Simulation summary

We ran HSE06+D3(BJ) on TiWS2Se2 (P-3m1) (+0.5% biaxial strain in the (0001) plane) and found that its density of states within about 0.4 eV of the Fermi energy is 0.151 states/eV per atom, its energy relative to the unstrained structure is 0.735 meV per atom and its avg. in-plane stress (+ = tension) is 1.268 GPa.
When GaHgIr2 (#225) is calculated with AM05 (remark: doubtful), the density of states within about 0.4 eV of the Fermi energy is 0.448 states/eV per atom.
We ran r2SCAN+rVV10 on V2CrRh5 (Cm) and found that its density of states within about 0.4 eV of the Fermi energy is 0.895 states/eV per atom, its spin polarization around the Fermi energy is 12.11 % and its largest atomic spin magnetic moment is 2.692 Bohr magnetons.
When orthorhombic lanthanum titanium trioxide (-0.8% uniaxial deformation along [001]) is calculated with DFT-PBEsol, the density of states within about 0.4 eV of the Fermi energy is 0.454 states/eV per atom, the energy relative to the unstrained structure is 0.411 meV per atom and the uniaxial stress (tension positive) is -1.298 GPa.